DFT results

Crystal, Space group, System, Theory, Result
CaPt₄Ga₆, P-6m2, "Ni dopant on a Pt site (Ni_Pt) (10-fold site), 1/12 substitution", PBEsol, density of states within about 0.4 eV of the Fermi level 0.371 states/eV per atom
SnGe4Se2Te3, R3m, "Sb substituting for Se (site 1 of 2), 1 in 8", PBEsol, calculated gap between filled and empty levels 0.000 eV